- Ti₇VN₈ (Fm-3m, No. 225): DFT-PBEsol bulk modulus 307 GPa